DFT results

Crystal  Symmetry  System  Method  Remark  Result
PdIn2F5  P4/mmm  -1% biaxial strain in the (001) plane  PET-OMat-S (machine-learned potential)  -  E(ε) − E(0) 0.432 meV atom⁻¹; average in-plane normal stress (+ tensile, − compressive) -0.353 GPa
La3YLu2O9  P3m1  -3% biaxial strain in the (10-10) plane, other dimensions held  DFT-r2SCAN  -  E(ε) − E(0) 27.25 meV atom⁻¹; average in-plane normal stress (+ tensile, − compressive) -10.00 GPa
BeCdZnSe3  Imm2  -1.2% uniaxial strain along [010]  DFT-r2SCAN  -  E(ε) − E(0) 0.883 meV atom⁻¹; longitudinal stress in uniaxial tension (+) or compression (−) -0.967 GPa
ZrNiGe  Pnma  +1% uniaxial strain along [010]  MACE-MPA-0 (machine-learned potential)  -  E(ε) − E(0) 0.571 meV atom⁻¹; longitudinal stress in uniaxial tension (+) or compression (−) 1.125 GPa
Pd2CoNiSb8  P-1  +1.5% biaxial strain in the (001) plane, other dimensions held  SevenNet-0 (machine-learned potential)  -  E(ε) − E(0) 5.809 meV atom⁻¹; average in-plane normal stress (+ tensile, − compressive) 2.725 GPa
SiC2N4  Pn-3m  +3.6% biaxial strain in the (111) plane  DFT-r2SCAN  doubtful: two programs disagree under PBEsol  E(ε) − E(0) 1.736 meV atom⁻¹
β-Li3TaO4  C2/c  -1% uniaxial strain along [100]  MACE-MPA-0 (machine-learned potential)  -  E(ε) − E(0) 0.290 meV atom⁻¹; longitudinal stress in uniaxial tension (+) or compression (−) -0.969 GPa
RuAsSe  P21  +1% biaxial strain in the (001) plane  DFT-PBEsol  -  E(ε) − E(0) 3.613 meV atom⁻¹; average in-plane normal stress (+ tensile, − compressive) 3.387 GPa
VPd5  Cmmm  -1.6% biaxial strain in the (100) plane  PET-OMat-S (machine-learned potential)  -  E(ε) − E(0) 5.141 meV atom⁻¹; average in-plane normal stress (+ tensile, − compressive) -3.606 GPa
C10H8N2  P21/c  +3% uniaxial strain along [001]  r2SCAN+D3(BJ)  -  E(ε) − E(0) 0.203 meV atom⁻¹; longitudinal stress in uniaxial tension (+) or compression (−) 0.160 GPa
Sr3BiO6  R-3  -1% uniaxial strain along [0001]  DFT-r2SCAN  -  E(ε) − E(0) 0.596 meV atom⁻¹; longitudinal stress in uniaxial tension (+) or compression (−) -0.905 GPa
B-Ta2O5  -  +2% biaxial strain in the (100) plane  DFT-r2SCAN  -  E(ε) − E(0) 7.803 meV atom⁻¹; average in-plane normal stress (+ tensile, − compressive) 5.357 GPa
CaLaIr4As4  P4/mmm  +3% biaxial strain in the (001) plane  PET-MAD-S 1.6 (machine-learned potential)  -  E(ε) − E(0) 19.89 meV atom⁻¹; average in-plane normal stress (+ tensile, − compressive) 5.064 GPa
Sc2GaSb  Cmcm  -1.2% uniaxial strain along [001]  CHGNet 0.3.0 (machine-learned potential)  -  E(ε) − E(0) 0.278 meV atom⁻¹; longitudinal stress in uniaxial tension (+) or compression (−) -0.265 GPa
Cd2Hg4S3Se3  P3m1  +3.6% biaxial strain in the (0001) plane, other dimensions held  Stillinger-Weber (force field)  -  E(ε) − E(0) 28.38 meV atom⁻¹; average in-plane normal stress (+ tensile, − compressive) 4.485 GPa
W4S4Te3Se  Cm  -1.6% uniaxial strain along [010]  PET-MAD-S 1.6+D3(BJ) (machine-learned potential)  -  E(ε) − E(0) 2.964 meV atom⁻¹; longitudinal stress in uniaxial tension (+) or compression (−) -2.881 GPa
Pb4SnSTe4  I4/mmm  -1.6% uniaxial strain along [001]  DFT-PBEsol  -  E(ε) − E(0) 3.487 meV atom⁻¹; longitudinal stress in uniaxial tension (+) or compression (−) -2.256 GPa
Al6GaP4As3  R3m  -1.6% biaxial strain in the (0001) plane  PET-MAD-S 1.6 (machine-learned potential)  -  E(ε) − E(0) 6.067 meV atom⁻¹; average in-plane normal stress (+ tensile, − compressive) -2.871 GPa
Si  Pm-3m  +1.5% biaxial strain in the (001) plane  AM05  doubtful: the k-mesh, or the interpolation on it, may be too coarse  E(ε) − E(0) 7.450 meV atom⁻¹; average in-plane normal stress (+ tensile, − compressive) 4.371 GPa
CTe2  Pbcn  +1.6% biaxial strain in the (001) plane, other dimensions held  rVV10  -  E(ε) − E(0) 1.182 meV atom⁻¹; average in-plane normal stress (+ tensile, − compressive) 0.335 GPa
InN  -  +3% shear strain between [11-20] and [1-100]  MACE-MPA-0 (machine-learned potential)  -  E(ε) − E(0) 2.305 meV atom⁻¹; τ 1.521 GPa
ZnGaSnBi3  Imm2  +6.75% shear strain between [001] and [100]  SevenNet-l3i5 (machine-learned potential)  -  E(ε) − E(0) 2.894 meV atom⁻¹; τ 0.401 GPa
TiPt7  I4/mmm  +1% biaxial strain in the (001) plane  GFN1-xTB (tight binding)  -  E(ε) − E(0) 0.928 meV atom⁻¹; average in-plane normal stress (+ tensile, − compressive) 1.333 GPa
Mg6Si2NF  Fm-3m  +1.6% biaxial strain in the (111) plane, other dimensions held  BLYP  -  E(ε) − E(0) 3.803 meV atom⁻¹; average in-plane normal stress (+ tensile, − compressive) 2.177 GPa
In4AlP4As  R3m  -1% biaxial strain in the (11-20) plane  GFN1-xTB (tight binding)  -  E(ε) − E(0) 1.692 meV atom⁻¹; average in-plane normal stress (+ tensile, − compressive) -1.060 GPa
A15 Nb3Sn  -  -3% biaxial strain in the (110) plane, other dimensions held  HSE12s  -  E(ε) − E(0) 35.32 meV atom⁻¹; average in-plane normal stress (+ tensile, − compressive) -13.02 GPa
KRuO3  R-3  +4.5% biaxial strain in the (0001) plane  MACE-MPA-0 (machine-learned potential)  -  E(ε) − E(0) 40.76 meV atom⁻¹; average in-plane normal stress (+ tensile, − compressive) 9.265 GPa
Al6BAs7  R3m  +0.75% biaxial strain in the (0001) plane  PET-OMat-S (machine-learned potential)  -  E(ε) − E(0) 1.190 meV atom⁻¹; average in-plane normal stress (+ tensile, − compressive) 1.131 GPa
TaW2B4  Immm  +3.38% shear strain between [100] and [010]  PET-MAD-S 1.6 (machine-learned potential)  -  E(ε) − E(0) 8.563 meV atom⁻¹; τ 8.249 GPa
YPt2Sn  P63/mmc  -1.5% uniaxial strain along [1-100]  PET-OMAD-S (machine-learned potential)  -  E(ε) − E(0) 1.922 meV atom⁻¹; longitudinal stress in uniaxial tension (+) or compression (−) -2.111 GPa
InGaAlSb3  Cm  -3% uniaxial strain along [001]  DFT-HSE06  -  E(ε) − E(0) 4.768 meV atom⁻¹; longitudinal stress in uniaxial tension (+) or compression (−) -1.597 GPa
Ga6AlPSb6  Imm2  -3% biaxial strain in the (001) plane  PET-OMat-S (machine-learned potential)  -  E(ε) − E(0) 13.74 meV atom⁻¹; average in-plane normal stress (+ tensile, − compressive) -2.667 GPa